Formula	Space group	Case	Theory	Remark	Result
Ba2LaNbO6	C2/m	+1.5% shear strain between [010] and [100]	PBEsol	-	electron effective mass m* 0.77 m₀
In1 Se1	-	2D sheet, uniaxial strain of +1.6% parallel to the shortest primitive vector, no Poisson relaxation	PBEsol	-	strain energy 1.285 meV atom⁻¹; uniaxial stress (tension positive) 0.834 N/m
Pb3CdSSe3	P4mm	-1% biaxial strain in the (001) plane	r²SCAN	-	strain energy 2.682 meV atom⁻¹; average of the two in-plane principal stresses (tension taken as positive) -1.395 GPa
K2 O7 Pb1 Ta2	I4/mmm	-	PBEsol	-	bulk modulus K 108 GPa
Al2 Mn3 Pd1 Zr2	P3m1	ferromagnetic	HSE06	-	calculated band gap Eg 0.0 eV
Ag1 Se3 Sr1 Y1	Cmcm	+1% (100) biaxial strain	r²SCAN	-	hole effective mass (harmonic mean over directions) 0.481 m₀; strain energy 1.359 meV atom⁻¹; average of the two in-plane principal stresses (tension taken as positive) 0.884 GPa
Ag2ZnGeS2Se2	Fmm2	-	HSE06	doubtful: it includes the strain energy of another functional's geometry	formation enthalpy -0.4 eV per atom
GaBAs2	R3m	-	HSE06	-	calculated direct gap Eg,dir 1.004 eV